Relaxed structures from a DFT study of Al(CH3CH(CH2)CH3)3 adsorbed on Al-terminated RuAl(100) precovered with 1.9 CH3CH(CH2)CH3 per nm²

They can include metastable forms and reference structures, such as a clean host or a free molecule. Learned potentials proposed many of the starting structures, and made any amorphous part.

A slab (Al73C24H54Ru54), relaxed in rev-vdW-DF2 with the first 72 atoms held:
205
Lattice="12.6974 0 0 0 12.6974 0 0 0 30" pbc="T T F"
Al 0 0 6
Al 4.233 0 6
Al 8.465 0 6
Al 2.116 2.116 6
Al 6.349 2.116 6
Al 10.581 2.116 6
Al 0 4.233 6
Al 4.233 4.233 6
Al 8.465 4.233 6
Al 2.116 6.349 6
Al 6.349 6.349 6
Al 10.581 6.349 6
Al 0 8.465 6
Al 4.233 8.465 6
Al 8.465 8.465 6
Al 2.116 10.581 6
Al 6.349 10.581 6
Al 10.581 10.581 6
Ru 2.116 0 7.496
Ru 6.349 0 7.496
Ru 10.581 0 7.496
Ru 0 2.116 7.496
Ru 4.233 2.116 7.496
Ru 8.465 2.116 7.496
Ru 2.116 4.233 7.496
Ru 6.349 4.233 7.496
Ru 10.581 4.233 7.496
Ru 0 6.349 7.496
Ru 4.233 6.349 7.496
Ru 8.465 6.349 7.496
Ru 2.116 8.465 7.496
Ru 6.349 8.465 7.496
Ru 10.581 8.465 7.496
Ru 0 10.581 7.496
Ru 4.233 10.581 7.496
Ru 8.465 10.581 7.496
Al 0 0 8.993
Al 4.233 0 8.993
Al 8.465 0 8.993
Al 2.116 2.116 8.993
Al 6.349 2.116 8.993
Al 10.581 2.116 8.993
Al 0 4.233 8.993
Al 4.233 4.233 8.993
Al 8.465 4.233 8.993
Al 2.116 6.349 8.993
Al 6.349 6.349 8.993
Al 10.581 6.349 8.993
Al 0 8.465 8.993
Al 4.233 8.465 8.993
Al 8.465 8.465 8.993
Al 2.116 10.581 8.993
Al 6.349 10.581 8.993
Al 10.581 10.581 8.993
Ru 2.116 0 10.489
Ru 6.349 0 10.489
Ru 10.581 0 10.489
Ru 0 2.116 10.489
Ru 4.233 2.116 10.489
Ru 8.465 2.116 10.489
Ru 2.116 4.233 10.489
Ru 6.349 4.233 10.489
Ru 10.581 4.233 10.489
Ru 0 6.349 10.489
Ru 4.233 6.349 10.489
Ru 8.465 6.349 10.489
Ru 2.116 8.465 10.489
Ru 6.349 8.465 10.489
Ru 10.581 8.465 10.489
Ru 0 10.581 10.489
Ru 4.233 10.581 10.489
Ru 8.465 10.581 10.489
Al 8.469 0.005 11.944
Al 6.347 2.124 11.947
Al 4.241 4.227 11.949
Al 2.118 6.347 11.942
Al 6.348 10.571 11.941
Al 4.199 0.002 11.968
Al 2.111 2.085 11.997
Al 10.595 2.12 11.953
Al 8.46 4.248 11.977
Al 12.689 4.223 11.957
Al 6.359 6.351 11.959
Al 10.568 6.354 11.954
Al 4.232 8.467 11.955
Al 8.466 8.451 11.988
Al 12.689 8.478 11.978
Al 2.105 10.605 11.98
Al 10.589 10.576 11.952
Al 0.038 12.692 11.999
Ru 6.361 0 13.48
Ru 10.585 0.003 13.482
Ru 4.221 2.109 13.511
Ru 8.467 2.144 13.526
Ru 2.117 4.232 13.506
Ru 6.382 4.233 13.516
Ru 10.541 4.234 13.497
Ru 0 6.376 13.492
Ru 4.232 6.353 13.498
Ru 2.086 8.439 13.528
Ru 6.374 8.464 13.532
Ru 10.573 8.467 13.513
Ru 4.226 10.584 13.492
Ru 8.462 10.563 13.502
Ru 12.693 10.561 13.541
Ru 0.027 2.103 13.56
Ru 8.46 6.358 13.568
Ru 2.11 0.026 13.888
Al 8.478 0.004 14.727
Al 6.342 2.12 14.745
Al 10.591 2.127 14.745
Al 4.268 4.24 14.725
Al 12.662 4.257 14.716
Al 10.582 6.352 14.735
Al 4.235 8.468 14.748
Al 6.347 10.576 14.739
Al 10.565 10.572 14.749
Al 2.109 6.327 14.769
Al 6.345 6.347 14.769
Al 2.114 10.478 14.782
Al 4.341 12.688 14.79
Al 12.581 12.673 14.892
Al 2.159 2.277 14.98
Al 8.452 4.247 15.084
Al 12.651 8.441 15.058
Al 8.486 8.494 15.08
Al 1.988 0.224 16.582
H 3.838 3.851 16.794
H 11.931 12.158 16.751
H 11.488 5.839 17.046
H 7.406 11.091 17.009
H 1.362 3.109 17.118
C 8.551 3.925 17.09
C 12.649 8.36 17.087
C 8.605 8.593 17.109
C 2.232 2.426 17.168
H 9.543 3.442 17.224
H 6.643 5.955 17.231
H 1.223 6.595 17.167
H 9.844 10.383 17.247
H 4.345 11.979 17.215
H 7.821 3.125 17.342
H 10.085 0.733 17.367
H 4.925 1.634 17.388
H 9.328 7.797 17.37
H 11.624 8.592 17.429
H 0.564 9.217 17.423
C 0.061 12.614 17.355
H 7.642 8.261 17.541
H 4.823 9.662 17.501
H 12.217 1.993 17.72
C 3.455 3.237 17.652
H 2.35 10.104 17.663
H 9.09 5.883 17.802
C 0.436 7.086 17.801
C 9.034 9.877 17.837
C 3.377 12.043 17.762
H 1.956 1.804 18.044
C 12.008 6.072 17.994
C 7.877 10.862 17.983
H 0.292 11.727 17.981
C 4.628 2.39 18.132
C 8.434 5.054 18.123
C 12.085 1.014 18.221
C 7.014 5.611 18.216
H 5.504 3.021 18.337
H 2.261 4.924 18.329
C 3.052 10.643 18.337
C 10.579 0.767 18.354
H 12.377 5.116 18.405
H 8.19 11.82 18.427
C 4.304 9.771 18.469
H 3.602 0.012 18.611
H 6.314 4.838 18.572
H 7.098 10.426 18.627
C 3.044 4.257 18.716
H 11.252 6.47 18.69
H 4.067 8.761 18.843
H 10.4 12.497 18.85
H 10.087 1.556 18.945
H 6.953 6.469 18.904
H 3.897 4.878 19.032
H 2.003 7.966 19.033
H 4.373 1.865 19.066
C 1.083 7.381 19.158
H 10.486 8.917 19.172
C 9.61 9.579 19.23
H 5.011 10.235 19.176
H 9.941 4.247 19.482
C 8.903 4.612 19.515
C 12.688 1.103 19.628
H 1.087 1.195 19.632
H 2.644 3.744 19.607
H 1.338 6.46 19.707
C 2.38 10.786 19.706
H 1.45 11.369 19.655
H 0.389 7.966 19.785
H 8.846 9.072 19.845
H 9.912 10.498 19.761
H 8.271 3.789 19.891
H 12.436 0.197 20.203
H 12.278 1.969 20.171
H 8.855 5.437 20.246
H 2.14 9.811 20.15
H 3.062 11.313 20.395
